Calculated properties

DD-PBE0 on HSE06 geometries gives the (Mg_{Zn}–Vac_{Zn}) defect complex in wurtzite ZnO (charge 0, spin 1, about C1 symmetry, nucleus: Zn with 4 O at 1.93 to 2.01 Å, 2.01 Å from the atom with the most spin) (remark: the isotropic part lacks core polarization) an isotropic hyperfine coupling constant of ⁶⁷Zn of -9.13 MHz and an axial hyperfine parameter b(⁶⁷Zn) (where A∥ = a + 2b) of 1.15 MHz. r2SCAN on HSE06 geometries predicts that the (N_{O}–Zn_{Ga}) defect complex in Ga1 In1 O4 Zn1 (P2/m, No. 10) (Ga and Zn ordered in rows, charge +3, spin 1/2, on the O site with 1 Ga and 3 In at a mean 2.15 Å, about C1 symmetry, nucleus: Zn with 4 O at 1.88 to 2.07 Å, part of the defect, 2.74 Å from the atom with the most spin) (remark: the isotropic part lacks core polarization) has an isotropic hyperfine coupling constant of ⁶⁷Zn of 3.62 MHz and an axial hyperfine parameter b(⁶⁷Zn) (where A∥ = a + 2b) of 0.64 MHz. HSE06 predicts that Ga on Si's site next to Zn on Si's site in diamond cubic Si (Fd-3m) (charge 0, spin 1/2, about Cs symmetry, nucleus: Zn with 3 Si at 2.32 to 2.40 Å, part of the defect, 2.39 Å from the atom with the most spin) (remark: probably depends on the cell's size; the isotropic part lacks core polarization) has an isotropic hyperfine coupling constant of ⁶⁷Zn of -20.1 MHz and an axial hyperfine parameter b(⁶⁷Zn) (where A∥ = a + 2b) of 9.20 MHz.